We ran PBEsol on rescaled r2SCAN geometries on Ar trapped at a vacancy of Al in RhAl (space group Pm-3m) (Ar next to 8 Rh and 6 Al, including the vacancy's formation, Ar taken from Ar gas, removed Al referred to the pure element) (remark: not checked against measurements) and found that its solution energy E_sol excluding zero-point energy is 7.78 eV and its solution energy including r2SCAN zero-point energy is 7.83 eV.
We ran PBEsol on rescaled r2SCAN geometries on S_i in TaN (space group P-6m2) (most stable site, S takes a site of N and pushes that atom out, S next to 6 Ta and 4 N, host N displaced off the lattice sites, S taken from H2S with release of H2) (remark: not checked against measurements; the small cell strains the interstitial, raising its energy) and found that its solution energy E_sol excluding zero-point energy is 6.83 eV and its solution energy including r2SCAN zero-point energy is 6.78 eV.
We ran RPBE on r2SCAN geometries on K on Si's site in MoSi2 (space group I4/mmm) (rich limits set by the pure elements or spontaneous vacancies, ignoring other compounds) (remark: not checked against measurements; may not be converged with the cell's size) and found that its solution energy of K under Mo-rich conditions, relative to bulk K is 6.02 eV and its solution energy of K under Si-rich conditions, relative to bulk K is 6.71 eV.
When Fe_i in Ta4N3 (space group I4/mmm) (vacancy-ordered rock-salt structure) is calculated with PBEsol on r2SCAN geometries (remark: not checked against measurements), the heat of solution of Fe from bulk iron is 3.38 eV.
We ran RPBE on r2SCAN geometries on Be on Sc's site in ScAl (space group Pm-3m) (rich limits set by the pure elements or spontaneous vacancies, ignoring other compounds) (remark: not checked against measurements; may not be converged with the cell's size) and found that its solution energy of Be under Sc-rich conditions, relative to bulk Be is 1.52 eV and its solution energy of Be under Al-rich conditions, relative to bulk Be is 0.66 eV.
When Ta_Ti in TiC (space group Fm-3m) is calculated with PBEsol on r2SCAN geometries (remark: not checked against measurements), the solution energy of Ta relative to bulk Ta and bulk Ti is -0.09 eV.
When Si_Al in AlOs (space group Pm-3m) (rich limits set by the pure elements or spontaneous vacancies, ignoring other compounds) is calculated with r²SCAN (remark: not checked against measurements), the solution energy of Si under Os-rich conditions, relative to bulk Si is -1.13 eV and the solution energy of Si under Al-rich conditions, relative to bulk Si is -0.24 eV.
When interstitial Mg in a-SiOₓ with stoichiometry parameter x = 1.75 (charge +1, Fermi level at mid-gap, mean over cells' lowest sites) is calculated with DD-PBE0 on r2SCAN geometries (remark: not checked against measurements; the glass is a bond-switching model), the solution energy relative to a free Mg atom is -0.15 eV.
When one H2 molecule in amorphous Hf2Si2O5N2 (at one cell's lowest site, centred 2.54 Å from the nearest atom of the undisturbed glass, closest contact H to N 2.41 Å) is calculated with r2SCAN on r2SCAN+rVV10 geometries (remark: not checked against measurements; a learned potential made the glass), the solution energy E_sol (gas-phase reference, negative = bound) is 0.00 eV.
When interstitial Rh in amorphous Hf2Si2O5N2 (charge 0, mean over cells' lowest sites) is calculated with r2SCAN+rVV10 on r2SCAN geometries (remark: not checked against measurements; a learned potential made the glass), the incorporation energy with respect to bulk Rh is 1.94 eV and the solution energy relative to a free Rh atom is -3.85 eV.
When interstitial Ir in amorphous GeSe (charge -1, Fermi level at mid-gap, mean over cells' lowest sites) is calculated with DD-PBE0 on r2SCAN geometries (remark: not checked against measurements; a learned potential made the glass), the solution energy relative to a free Ir atom is -7.47 eV.
When Ge_Ti in Ti2CN (space group I41/amd) (an ordered alloy) is calculated with PBEsol on r2SCAN geometries (remark: not checked against measurements), the solution energy of Ge relative to bulk Ge and bulk Ti is 5.55 eV.
When interstitial Ag in amorphous TiO2 (charge +1, Fermi level at mid-gap, mean over cells' lowest sites) is calculated with r2SCAN+rVV10 on r2SCAN geometries (remark: not checked against measurements; a learned potential made the glass), the incorporation energy with respect to bulk Ag is -0.30 eV and the solution energy relative to a free Ag atom is -3.47 eV.
We ran PBEsol on rescaled r2SCAN geometries on N_i in Mo3Si (space group Pm-3n) (most stable site, N next to 1 Si and 2 Mo, N taken from NH3 with release of H2) (remark: not checked against measurements) and found that its solution energy E_sol excluding zero-point energy is 3.37 eV and its solution energy including r2SCAN zero-point energy is 2.97 eV.
We ran optB86b-vdW on r2SCAN geometries on Cu_Mo in AlMo3 (space group Pm-3n) (rich limits set by the pure elements or spontaneous vacancies, ignoring other compounds) (remark: not checked against measurements) and found that its solution energy of Cu under Mo-rich conditions, relative to bulk Cu is 1.73 eV and its solution energy of Cu under Al-rich conditions, relative to bulk Cu is 1.43 eV.
We ran r2SCAN+rVV10 on rescaled r2SCAN geometries on C_i in Nb2N (space group P-31m) (most stable site, C taken from CH4 with release of H2) (remark: not checked against measurements; the lowest interstitial has a host atom off its site, which may take a high barrier to reach; in the undisturbed crystal it would dissolve less, bind to vacancies more strongly and perhaps move faster) and found that its solution energy E_sol excluding zero-point energy is 0.61 eV and its solution energy including r2SCAN zero-point energy is 0.06 eV.
When S trapped at a vacancy of Si in Ni3Si (space group Pm-3m) (S next to 12 Ni, including the vacancy's formation, S taken from S2 gas, removed Si referred to the pure element) is calculated with r2SCAN+rVV10 on rescaled r2SCAN geometries (remark: not checked against measurements), the solution energy E_sol excluding zero-point energy is 1.70 eV and the solution energy including r2SCAN zero-point energy is 1.70 eV.
When Ca_Nb in NbC (space group Fm-3m) (rich limits set by the pure elements or spontaneous vacancies, ignoring other compounds) is calculated with r²SCAN (remark: not checked against measurements), the solution energy of Ca under Nb-rich conditions, relative to bulk Ca is 0.69 eV and the solution energy of Ca under C-rich conditions, relative to bulk Ca is 0.63 eV.
We ran PBEsol on r2SCAN geometries on Fe_W in WN (space group Pm-3m) (remark: not checked against measurements) and found that its solution energy of Fe relative to bulk Fe and bulk W is 1.76 eV.
When In_B in ZrB2 (space group P6/mmm) (rich limits set by the pure elements or spontaneous vacancies, ignoring other compounds) is calculated with optB86b-vdW on r2SCAN geometries (remark: not checked against measurements; may not be converged with the cell's size), the solution energy of In under Zr-rich conditions, relative to bulk In is 5.06 eV and the solution energy of In under B-rich conditions, relative to bulk In is 6.64 eV.
When carbon trapped by the titanium vacancy in AlTi2N (space group P63/mmc) (C next to 3 Al and 3 Ti, including the vacancy's formation, C taken from CH4 with release of H2, removed Ti referred to the pure element) is calculated with r²SCAN (remark: not checked against measurements; a site further from the vacancy may bind it more), the solution energy E_sol excluding zero-point energy is 6.02 eV and the solution energy E_sol including zero-point energy is 5.45 eV.
We ran PBEsol on r2SCAN geometries on Cr_Ni in NiSi (space group Pnma) (rich limits set by the pure elements or spontaneous vacancies, ignoring other compounds) (remark: not checked against measurements) and found that its solution energy of Cr under Ni-rich conditions, relative to bulk Cr is 1.32 eV and its solution energy of Cr under Si-rich conditions, relative to bulk Cr is 0.14 eV.
We ran HSE06 on r2SCAN geometries on interstitial Ga in amorphous La2Si2O7 (charge +1, Fermi level at mid-gap, mean over cells' lowest sites) (remark: not checked against measurements; a learned potential made the glass) and found that its solution energy relative to a free Ga atom is -2.18 eV.
When Cd_Nb in Nb4N3 (space group I4/mmm) (the lowest of the inequivalent sites, rich limits set by the pure elements or spontaneous vacancies, ignoring other compounds) is calculated with r²SCAN (remark: not checked against measurements), the solution energy of Cd under Nb-rich conditions, relative to bulk Cd is 3.15 eV and the solution energy of Cd under N-rich conditions, relative to bulk Cd is 1.52 eV.
We ran rev-vdW-DF2 on r2SCAN+rVV10 geometries on one HF molecule in glassy As2Se3 (at one cell's lowest site, centred 3.04 Å from the nearest atom of the undisturbed glass, closest contact H to Se 2.23 Å) (remark: not checked against measurements; a learned potential made the glass) and found that its solution energy E_sol (gas-phase reference, negative = bound) is -0.51 eV.
When Au on Zr's site in ZrSi2 (space group Cmcm) is calculated with optB86b-vdW on r2SCAN geometries (remark: not checked against measurements), the solution energy of Au relative to bulk Au and bulk Zr is 3.96 eV.
When Sn_Zr in Zr (space group P63/mmc) is calculated with optB86b-vdW on r2SCAN geometries (remark: not checked against measurements), the heat of solution of Sn from bulk tin is -1.28 eV.
We ran r²SCAN on F_i in CoSi2 (space group Fm-3m) (most stable site, F next to 2 Si, host Co displaced off the lattice sites, F taken from F2 gas) (remark: not checked against measurements) and found that its solution energy E_sol excluding zero-point energy is -0.72 eV and its solution energy E_sol including zero-point energy is -0.71 eV.
When an interstitial La in porous organosilicate glass (SiCOH) (methyl:Si ratio 2:3) (charge +2, Fermi level at mid-gap, mean over cells' lowest sites) is calculated with DD-PBE0 on r2SCAN geometries (remark: not checked against measurements; the glass is a bond-switching model), the solution energy relative to a free La atom is -4.69 eV.
When Rh_i in AlTi2C (space group P63/mmc) is calculated with PBEsol on r2SCAN geometries (remark: not checked against measurements), the heat of solution of Rh from bulk rhodium is -0.10 eV.
We ran rev-vdW-DF2 on r2SCAN+rVV10 geometries on one triplet O2 molecule in amorphous Y2O3 (at one cell's lowest site, centred 1.37 Å from the nearest atom of the undisturbed glass, closest contact O to O 2.54 Å) (remark: not checked against measurements; a learned potential made the glass; bonds of the glass change; the search can miss sites where the gas takes an electron or reacts; counted from a lower form of the glass; the gas is partly an ion, which semilocal DFT favours; some of the gas's spin passes to the glass) and found that its solution energy E_sol (gas-phase reference, negative = bound) is 0.01 eV.
We ran r2SCAN on r2SCAN+rVV10 geometries on one CO2 molecule in glassy GeS2 (at one cell's lowest site, centred 2.67 Å from the nearest atom of the undisturbed glass, closest contact O to Ge 2.52 Å) (remark: not checked against measurements; a learned potential made the glass) and found that its solution energy E_sol (gas-phase reference, negative = bound) is -0.12 eV.